Simulation summary

chalcopyrite CGSe, neutral Se vacancy defect, 32-atom cell | PBE+D4 | calculated max. energy gap near EF 0.379 eV | calculated occupied-unoccupied gap 0.379 eV [measured: undoped CuGaSe2 (chalcopyrite, I-42d): band gap = 1.68 eV (300 K)]
ordered Mg0.8Zn0.2S(100) surface (C2/m), 5.3 Å film | HSE06@PBE | calculated Eg^dir 2.567 eV
TaVC2 (P4/mmm) | r²SCAN | lattice parameter a 3.073 Å | c 4.327 Å
stishovite (SiO2) (P42/mnm), (100) surface, 4.2 Å film | PBEsol | mean NN distance 1.697 Å | z_max − z_min of the slab's atomic positions 3.852 Å | shortest interatomic distance 1.690 Å
β-NaFeO2-type magnesium silicon nitride(010) surface, 16.2 Å film | r²SCAN | mean NN distance 1.800 Å | z_max − z_min of the slab's atomic positions 14.88 Å | shortest interatomic distance 1.634 Å
zinc-blende Si0.5Ge0.5(110) surface, 17.6 Å film, hydrogen-capped | rSCAN | IP 4.61 eV
GaTa12Ge3 (Fm-3) | PBE | density 14.67 g/cm³ | mean NN distance 2.667 Å | lattice parameter a 10.36 Å | average distance d_avg from Ge to the 12 nearest atoms 2.893 Å | average distance d_avg from Ga to the 12 nearest atoms 2.909 Å
HfCdCl6 (R3), two-dimensional crystal, 3 layers | LDA | calculated energy band gap 3.47 eV
Y2CdZrO6 (P21/c), (001) surface, 11.5 Å film | PBE | IP 5.20 eV
zirconium(III) nitride (P63/mmc), neutral Zr vacancy defect, 36-atom cell, Zr-rich | PBE | defect formation enthalpy ΔHf 4.07 eV
ZrCrO3 (Pnma), N substitutional on O (2-fold site), 8.33% N | PBEsol (remark: not the ground state) | calculated occupied-unoccupied gap 0.000 eV
ordered AlP0.5As0.5 (R3m) | MACE-MPA-0 (machine-learned potential) | Voigt–Reuss–Hill shear modulus 39.02 GPa | modulus of elasticity (Hill average) 102.4 GPa | C11 152.0 GPa | C12 64.47 GPa | C13 55.80 GPa | C33 162.3 GPa